r2SCAN meta-GGA gives LaLuNi2Sn (Cmmm) a mean distance from Lu to its 6 nearest neighbours of 2.848 Å.
r2SCAN meta-GGA predicts that La3LuNi4Sn2 (Amm2) has a mean distance from Lu to its 6 nearest neighbours of 2.826 Å.
r2SCAN+D3(BJ) predicts that LuCl2Br (C2/m, No. 12) has a mean distance from Lu to its 6 nearest neighbours of 2.640 Å.